Simulation summary

crystal & symmetry & method & phonon-limited resistivity at 300 K [μΩ cm] \\
\hline
Ta4AuSiC2 & P-6m2 & PBEsol & 40.1 \\